{"compound": "Al2InPt", "space_group": "P-3m1, trigonal", "method": "PET-OMAD-S (machine-learned potential)", "C44 [GPa]": 16.31, "Hill-averaged Poisson ratio": 0.342, "longitudinal sound speed in the polycrystalline material [km/s]": 3.921, "isotropic aggregate VS [km/s]": 1.923, "Debye temperature from elastic wave velocities [K]": 236.3}
{"compound": "GaYN2", "space_group": "P3m1, trigonal", "method": "SevenNet-l3i5 (machine-learned potential)", "C44 [GPa]": 22.50, "Hill-averaged Poisson ratio": 0.384, "longitudinal sound speed in the polycrystalline material [km/s]": 5.703, "isotropic aggregate VS [km/s]": 2.479, "Debye temperature from elastic wave velocities [K]": 336.8}
{"compound": "TaZrN2", "space_group": "P-6m2", "method": "PET-OMat-S (machine-learned potential)", "C44 [GPa]": 139.6, "Hill-averaged Poisson ratio": 0.236, "longitudinal sound speed in the polycrystalline material [km/s]": 6.762, "isotropic aggregate VS [km/s]": 3.974, "Debye temperature from elastic wave velocities [K]": 579.5}
{"compound": "Cd5ZnS3Se3", "space_group": "P3m1", "method": "MACE-MPA-0 (machine-learned potential)", "C44 [GPa]": 12.54, "Hill-averaged Poisson ratio": 0.356, "longitudinal sound speed in the polycrystalline material [km/s]": 3.690, "isotropic aggregate VS [km/s]": 1.747, "Debye temperature from elastic wave velocities [K]": 194.7}
{"compound": "WMo2Zr3N6", "space_group": "P3m1, trigonal", "method": "SevenNet-l3i5 (machine-learned potential)", "C44 [GPa]": 95.25}
{"compound": "Ge7C5", "space_group": "R3", "method": "PET-OMat-S (machine-learned potential)", "C44 [GPa]": 72.65, "Hill-averaged Poisson ratio": 0.180, "Vickers hardness HV from an empirical formula [GPa]": 14.92, "longitudinal sound speed in the polycrystalline material [km/s]": 6.730, "isotropic aggregate VS [km/s]": 4.203, "Debye temperature from elastic wave velocities [K]": 571.2}
{"compound": "dhcp aluminum", "space_group": "P6_3/mmc, hexagonal", "method": "PET-OMat-S (machine-learned potential)", "C44 [GPa]": 21.03}
{"compound": "CsLaAu4O8", "space_group": "I-4", "method": "MACE-MPA-0+D3(BJ) (machine-learned potential)", "C44 [GPa]": 36.58, "Hill-averaged Poisson ratio": 0.350, "longitudinal sound speed in the polycrystalline material [km/s]": 3.936, "isotropic aggregate VS [km/s]": 1.892, "Debye temperature from elastic wave velocities [K]": 255.9}
{"compound": "Bi2AlGa", "space_group": "R3m, rhombohedral", "method": "DFT (PBE)", "C44 [GPa]": 18.93, "Hill-averaged Poisson ratio": 0.263, "longitudinal sound speed in the polycrystalline material [km/s]": 3.220, "isotropic aggregate VS [km/s]": 1.827, "Debye temperature from elastic wave velocities [K]": 186.8}
{"compound": "AlZr", "space_group": "P4/mmm, tetragonal", "method": "PET-MAD-S 1.6 (machine-learned potential)", "C44 [GPa]": 88.50, "Hill-averaged Poisson ratio": 0.279, "longitudinal sound speed in the polycrystalline material [km/s]": 5.880, "isotropic aggregate VS [km/s]": 3.256, "Debye temperature from elastic wave velocities [K]": 403.3}
{"compound": "AlPdCuAg", "space_group": "F-43m, cubic", "method": "DFT (PBEsol)", "C44 [GPa]": 87.15, "Hill-averaged Poisson ratio": 0.403}
{"compound": "Pb3BaS2Se2", "space_group": "R-3m, rhombohedral", "method": "PET-OMAD-S (machine-learned potential)", "C44 [GPa]": 40.30}
{"compound": "delafossite AgInO2", "space_group": "R-3m", "method": "MACE-MPA-0+D3(BJ) (machine-learned potential)", "C44 [GPa]": 13.91}
{"compound": "TiSTe", "space_group": "P6_3mc, hexagonal", "method": "PBE+D3(BJ)", "C44 [GPa]": 7.47, "Hill-averaged Poisson ratio": 0.338}
{"compound": "Al3Cu2Pt", "space_group": "P4/mmm, tetragonal", "method": "PET-OMat-S (machine-learned potential)", "C44 [GPa]": 76.11, "Hill-averaged Poisson ratio": 0.403}
{"compound": "TiZrCa2O6", "space_group": "P4/mmm, tetragonal", "method": "SevenNet-l3i5 (machine-learned potential)", "C44 [GPa]": 69.11}